amorphous HfO2 surface with an OH density of 6.7 nm⁻², full inhibitor layer of butylamine (bound by BuNH2 + OH* → C4H10N* + H2O), 1.19 nm² surface unit cell, packing density 4.2 molecules/nm² / HSE06-D3(BJ)//r2SCAN+rVV10 (remark: r2SCAN+rVV10 missed its lab check on layers' densities and losses; one patch of a glass that a learned potential made; the full layer is unfavourable at 200 °C and 100 Pa) / mean reaction energy per molecule 0.26 eV / reaction energy of putting back the most weakly held molecule 0.30 eV
bare ruthenium(0001), full inhibitor layer of trichloro(propyl)silane (bound by Si(nPr)Cl3 → SiC3H7Cl* + 2 Cl*), 1.57 nm² surface unit cell, packing density 1.3 molecules/nm² / r2SCAN+rVV10 (remark: this method missed its lab check on layers' densities and losses; the first product reacted further) / mean reaction energy per molecule -4.25 eV / reaction energy of putting back the most weakly held molecule -4.21 eV
bare copper(111), full inhibitor layer of hexamethyldisilazane (bound by SiMe3(NHSiMe3) → Si2C6H18N* + ½ H2), 1.48 nm² surface unit cell, packing density 2.7 molecules/nm² / rev-vdW-DF2//r2SCAN+rVV10 (remark: r2SCAN+rVV10 missed its lab check on layers' densities and losses; the full layer is unfavourable at 200 °C and 100 Pa; this layer may not form) / mean reaction energy per molecule 0.13 eV / reaction energy of putting back the most weakly held molecule -0.08 eV
amorphous SiO2 surface with an OH density of 4.1 nm⁻², full inhibitor layer of pivalic acid (bound by tBuCOOH + OH* → C5H9O2* + H2O), 1.45 nm² surface unit cell, packing density 2.8 molecules/nm² / r2SCAN+rVV10 (remark: this method missed its lab check on layers' densities and losses; one patch of a glass that a learned potential made; the slab has a lower form) / mean reaction energy per molecule -0.04 eV / reaction energy of putting back the most weakly held molecule 0.03 eV
amorphous Al2O3 with 7.2 OH per nm², full inhibitor layer of tris(dimethylamino)(methyl)silane (bound by SiMe(NMe2)3 + H* → SiC5H15N2* + C2H7N), 1.11 nm² cell, 1.8 molecules per nm² / rev-vdW-DF2//r2SCAN+rVV10 (remark: r2SCAN+rVV10 missed its lab check on layers' densities and losses; one patch of a glass that a learned potential made; the full layer is bonded otherwise than a lone molecule; the slab has a lower form) / mean reaction energy per molecule -1.31 eV / reaction energy of putting back the most weakly held molecule -1.25 eV
amorphous MoO3 with 4.1 × 10¹⁴ OH/cm² (model of Mo native oxide), full inhibitor layer of trimethoxy(propyl)silane (bound by Si(nPr)(OMe)3 → SiC5H13O2* + CH3O*), 1.46 nm² surface unit cell, packing density 1.4 molecules/nm² / ωB97M-V//r2SCAN+rVV10 (remark: r2SCAN+rVV10 missed its lab check on layers' densities and losses; not fully relaxed; one patch of a glass that a learned potential made; the reference surface relaxed to a lower form) / mean reaction energy per molecule -1.09 eV / reaction energy of putting back the most weakly held molecule -1.39 eV
Mo(110), with half a layer of O in threefold hollows (2×1), full inhibitor layer of butanethiol (bound by BuSH → C4H9S* + ½ H2), 1.82 nm² cell, 5.0 molecules per nm² / RPBE//r2SCAN+rVV10 (remark: r2SCAN+rVV10 missed its lab check on layers' densities and losses) / mean reaction energy per molecule -0.28 eV / reaction energy of putting back the most weakly held molecule 0.80 eV
clean TiN(100), full inhibitor layer of butanal (bound by butanal → C4H7O* + ½ H2), 1.78 nm² surface unit cell, packing density 5.6 molecules/nm² / RPBE//r2SCAN+rVV10 (remark: r2SCAN+rVV10 missed its lab check on layers' densities and losses) / mean reaction energy per molecule 0.05 eV / reaction energy of putting back the most weakly held molecule 1.36 eV
bare tungsten(110), full inhibitor layer of 1-octanethiol (bound by OctSH → C8H17S* + ½ H2), 1.48 nm² surface unit cell, packing density 6.1 molecules/nm² / optB88-vdW//r2SCAN+rVV10 (remark: r2SCAN+rVV10 missed its lab check on layers' densities and losses) / mean reaction energy per molecule -2.97 eV / reaction energy of putting back the most weakly held molecule -3.51 eV
H-terminated Si(100)-(2×1), one H per surface dimer atom, full inhibitor layer of acetylacetone (enol) (bound by Hacac + H* → C5H7O2* + H2), 1.18 nm² surface unit cell, packing density 3.4 molecules/nm² / optB88-vdW//r2SCAN+rVV10 (remark: r2SCAN+rVV10 missed its lab check on layers' densities and losses; this layer may not form) / mean reaction energy per molecule -0.55 eV / reaction energy of putting back the most weakly held molecule -0.46 eV
amorphous Ta2O5 surface with an OH density of 4.7 nm⁻², full inhibitor layer of 3-hexyne (bound by hexyne + H* → C6H11*), 1.27 nm² surface unit cell, packing density 3.1 molecules/nm² / rev-vdW-DF2//r2SCAN+rVV10 (remark: r2SCAN+rVV10 missed its lab check on layers' densities and losses; one patch of a glass that a learned potential made; the slab has a lower form; this layer may not form) / mean reaction energy per molecule -1.78 eV / reaction energy of putting back the most weakly held molecule -1.82 eV
wurtzite CoO(0001) with 5.7 bridging OH per nm² (a model of native cobalt oxide), full inhibitor layer of aniline (bound by aniline + OH* → C6H6N* + H2O), 1.40 nm² surface unit cell, packing density 3.6 molecules/nm² / rev-vdW-DF2//r2SCAN+rVV10 (remark: r2SCAN+rVV10 missed its lab check on layers' densities and losses; this method nearly closes the oxide's gap) / mean reaction energy per molecule -0.09 eV
amorphous TiO2 surface with an OH density of 4.1 nm⁻², full inhibitor layer of 3-hexyne (bound by hexyne + H* → C6H11*), 1.46 nm² surface unit cell, packing density 2.7 molecules/nm² / optB88-vdW//r2SCAN+rVV10 (remark: r2SCAN+rVV10 missed its lab check on layers' densities and losses; one patch of a glass that a learned potential made; sensitive to the site) / mean reaction energy per molecule -1.86 eV / reaction energy of putting back the most weakly held molecule -1.74 eV
amorphous Si3N4 film surface with NH2 and NH site densities of 4.3 and 4.3 nm⁻², respectively, full inhibitor layer of benzaldehyde (bound by benzaldehyde + H* → C7H7O*), 1.16 nm² surface unit cell, packing density 4.3 molecules/nm² / ωB97M-V//r2SCAN+rVV10 (remark: r2SCAN+rVV10 missed its lab check on layers' densities and losses; one patch of a glass that a learned potential made; the slab has a lower form; this layer may not form) / mean reaction energy per molecule -1.03 eV / reaction energy of putting back the most weakly held molecule -0.97 eV
clean C54-TiSi2(001) surface, full inhibitor layer of pyridine (bound by pyridine → C5H4N* + H*), 1.57 nm² surface unit cell, packing density 3.8 molecules/nm² / RPBE//r2SCAN+rVV10 (remark: r2SCAN+rVV10 missed its lab check on layers' densities and losses; the slab has a lower form) / mean reaction energy per molecule 0.02 eV / reaction energy of putting back the most weakly held molecule 0.79 eV
hydroxylated wurtzite ZnO(0001) (5.6 bridging OH/nm²), full inhibitor layer of butanethiol (bound by BuSH + OH* → C4H9S* + H2O), 1.44 nm² surface unit cell, packing density 5.5 molecules/nm² / optB88-vdW//r2SCAN+rVV10 (remark: r2SCAN+rVV10 missed its lab check on layers' densities and losses) / mean reaction energy per molecule -0.96 eV / reaction energy of putting back the most weakly held molecule -1.02 eV